{"compound": "WSi2(001)/Pca2_1-ZrO2(001)/WSi2(001) junction in short circuit with Si termination of both electrodes", "system": "8 cation planes thick, tetragonal WSi2 strained to fit the film, abrupt single-domain model, polarization counted from cubic fluorite, polarized from bottom to top, with one O moved from the film's outermost layer into the electrode at the bottom interface, one per 53 Å², neutral cell, planes counted from the interface that the polarization points away from", "method": "r2SCAN+rVV10", "remark": "not checked against measurements", "density of states at the Fermi level in cation plane 7 [per eV per cation]": 0.0067, "density of states at the Fermi level in cation plane 8 [per eV per cation]": 0.079}
{"compound": "cleavage of the Si–O bond by aqueous OH⁻ in the Si(OSiH3)(OH)2-OSiH3 cluster model of SiO2", "system": "plus 2 explicit H2O, etchant conc. 1 M, proceeding associatively", "method": "ωB97M-V/C-PCM//B3LYP-D4", "remark": "this method missed its lab check", "Gibbs energy of the reactant complex relative to the separated reactants (25 °C) [kJ/mol]": -32.1, "Gibbs energy of the first transition state relative to the separated reactants (Si-O forms and H transfer, 25 °C) [kJ/mol]": 18.1, "Gibbs energy of the intermediate relative to the separated reactants (adduct, 25 °C) [kJ/mol]": -19.5, "Gibbs energy of the second transition state relative to the separated reactants (Si-O breaks, 25 °C) [kJ/mol]": 10.1, "Gibbs energy of the product complex relative to the separated reactants (25 °C) [kJ/mol]": -36.3}
{"compound": "H abstraction, Mo((CH3)3CN)2(N(CH3)2)2(ads) → Mo(CH3C(CH2)(CH3)N)((CH3)3CN)(N(CH3)2)2(ads) + H(ads), on Mo(321) with 16.2 B atoms/nm² preadsorbed", "system": "periodic surface cell of 1.67 square nanometres", "method": "RPBE//rev-vdW-DF2", "remark": "the barrier may be far too high, as the path may not begin at the reactant's lowest pose; the clean surface was searched harder than the layer", "energy of the transition state less that on the clean surface, both relative to the gas [eV]": 0.71}
{"compound": "2H-molybdenum disulphide", "system": "defect pair of O at the S position and Ti at the Mo position (OS–TiMo), 2H polytype, at the measured lattice, charge -2, Cs symmetry, local vibrational mode: the highest of 3", "method": "r2SCAN meta-GGA", "isotope shift of the harmonic wavenumber (¹⁸O in place of ¹⁶O at the defect's O) [cm-1]": -25.1}
{"compound": "amorphous In-Ga-O with In:Ga = 2:1", "system": "In atom (bonded to 6 O at 2.08 to 2.36 Å) (the higher in coupling of 2 such), pristine structure from quench run 4", "method": "LAK on r2SCAN geometries", "remark": "such values missed their lab check, which had only other elements; a learned potential made the glass; the sign means little, as η is near 1", "quadrupole coupling C_Q of ¹¹⁵In [MHz]": 131}
{"compound": "amorphous Ga-Zn-O with Ga:Zn = 1:5", "system": "Zn atom (bonded to 4 O at 1.87 to 2.34 Å), pristine structure from quench run 3", "method": "LAK on r2SCAN geometries", "remark": "such values missed their lab check; a learned potential made the glass", "quadrupole coupling C_Q of ⁶⁷Zn [MHz]": 38.0}
{"compound": "Hf0.5Zr0.5O2 (polar orthorhombic Pca2₁) doped with Sr on 3.12% of the cation sublattice and charge-balanced by vacancies on 1.56% of O sites", "system": "ε = 0% (biaxial), (001) film, Zr16Hf15SrO63 SQS supercell, uniform P reversal, oxygen moving across the cation planes via a Pbcm structure", "method": "r2SCAN+rVV10", "remark": "this method missed its lab check; real films switch at far lower fields", "intrinsic coercive field from the path's steepest slope (forward) [MV/cm]": 16.8, "intrinsic coercive field from the path's steepest slope (backward) [MV/cm]": 17.3}
{"compound": "tantalum carbide", "space_group": "Fm-3m", "system": "free-standing (110) nanofilm (thickness 0.63 nm), conduction along [1-10] at 300 K, 4 atomic planes thick", "method": "PBEsol + non-self-consistent spin-orbit coupling on rescaled r2SCAN geometries", "remark": "not checked against measurements", "ballistic conductance per width (Fermi level shifted by -0.2 eV) [G₀/nm]": 5.99, "ballistic conductance per width (Fermi level shifted by -0.1 eV) [G₀/nm]": 6.11, "ballistic conductance per width (Fermi level shifted by +0.1 eV) [G₀/nm]": 5.51, "ballistic conductance per width (Fermi level shifted by +0.2 eV) [G₀/nm]": 4.02}
{"compound": "amorphous indium gallium zinc oxide with an atomic ratio of In:Ga:Zn = 2:3:1", "system": "O atom (bonded to 2 Ga and 2 Zn at 1.90 to 2.15 Å), pristine structure from quench run 8", "method": "LAK on r2SCAN geometries", "remark": "such values missed their lab check; a learned potential made the glass; the sign means little, as η is near 1", "quadrupole coupling C_Q of ¹⁷O [MHz]": -2.30}
{"compound": "reaction HCOOH* → HCO* + OH* on Rh(111) precovered with 1.3 hfac per nm²", "system": "1.57 nm² cell, hfac: hexafluoroacetylacetonate", "method": "harmonic transition-state theory on RPBE//rev-vdW-DF2", "remark": "the barrier may be too high, as the path starts above the reactants' lowest state; any barrier to entering the layer is left out", "log10 of the reaction probability per collision from the gas (300 °C, if the layer doesn't block it)": -11.4}
{"compound": "amorphous Al2SiO5", "system": "one Kr atom, at one cell's lowest site, centred 2.47 Å from the nearest atom of the undisturbed glass, closest contact Kr to O 2.85 Å", "method": "rev-vdW-DF2 on r2SCAN+rVV10 geometries", "remark": "not checked against measurements; a learned potential made the glass; bonds of the glass change; counted from a lower form of the glass", "solution energy (from the free gas, negative if bound) [eV]": 1.10}
{"compound": "amorphous indium gallium zinc oxide with an atomic ratio of In:Ga:Zn = 2:1:1", "system": "O atom (bonded to 3 In and 1 Ga; 3.68 Å from the defect) at an O vacancy holding one H (charge -1; as H on metal; the missing O was bonded to 3 In and 1 Zn; nearest metals Zn at 1.7 Å, In at 1.9 Å, In at 2.0 Å, In at 2.4 Å and Ga at 3.7 Å)", "method": "LAK on r2SCAN geometries", "remark": "such values missed their lab check; a learned potential made the glass; it may ionize in a larger cell; metals trap two of the electrons, and in HSE06 such forms are almost never as stable as charge +1", "quadrupole coupling C_Q of ¹⁷O [MHz]": -1.69}
{"compound": "bulk MgO", "space_group": "Fm-3m", "system": "etch reaction MgO(s) + 2 HCl(g) + NMe3(g) → MgCl2(NMe3)(g) + H2O(g)", "method": "ωB97M-V//r2SCAN+rVV10", "remark": "only r2SCAN+rVV10 has a lab check's verdict", "overall reaction energy per atom removed [eV]": 0.07}
{"compound": "initially bare Ir(100), after adsorbing 6.8 F per nm²", "system": "1.18 nm² cell", "method": "r2SCAN+rVV10", "remark": "from a provisional projection", "mean F-Ir ICOHP (added F bonded to 2 Ir) [eV]": -2.36, "mean F-Ir bond order ICOBI (added F bonded to 2 Ir)": 0.26}
{"compound": "MgZn7Se8", "space_group": "F-43m", "system": "Sb on Se's site, an ordered alloy, on the 16e site with 4 Zn neighbours at a mean 2.47 Å", "method": "DD-RSH-CAM", "remark": "this method missed its lab check on levels", "emission width at 300 K (electron capture at charge 0) [eV]": 0.37}
{"compound": "gaseous Cr(CO)4(OH2)⁺", "system": "quartet, cation of: aquatetracarbonylchromium", "method": "PBE0-D3(BJ)//ωB97X-D3(BJ)", "remark": "a ground state's spin is unsure", "electronic energy of the doublet relative to the quartet [eV]": 0.16, "electronic energy of the sextet relative to the quartet [eV]": 0.64}